Computed values

DFT (PBEsol) run on (100) Hg2Cd3SeTe4 surface (Imm2), film thickness 6.8 Å finished: calculated min. direct gap = 1.018 eV
r2SCAN+D3(BJ)-ATM run on MgVI4 (R-3m), Li substituting for Mg, 1 in 4 finished: substitution energy = 1.22 eV
DFT (PBEsol) run on La2Cu3GaGe4 (P-4m2), neutral Ga-on-Ge antisite (site 3 of 3), 30-atom cell, from the pure elements finished: ΔEf = 0.05 eV
r2SCAN+D3(BJ) run on AcZnPO (P4/nmm), (100) surface, 10.2 Å film finished: VBM depth below vacuum = 3.88 eV
HSE06 hybrid DFT run on (110) PdMoTa2 surface (P4/mmm), film thickness 4.6 Å finished: electron work function = 4.28 eV
HSE06 hybrid DFT run on MoPd2Au2 (P-3m1), (10-10) surface, 9.7 Å film finished: DOS near EF (about ±0.2 eV) = 0.416 states/eV per atom
r2SCAN+D3(BJ) run on AlInSc2N4 (P4mm) finished: average volume per atom = 10.9 A^3/atom
r2SCAN meta-GGA run on SnTi2Mg (P4/mmm) finished: a-axis lattice constant = 4.145 Å, unit-cell edge length c = 4.339 Å